First-principles data

RPBE//rev-vdW-DF2 run on CH₃C(O)₂CHC(CH₂)O* → CH₃C(O)₂CHC(CH)O* + H* on Ru(10-11) finished: energy barrier for the surface reaction from the adsorbed initial state = 1.07 eV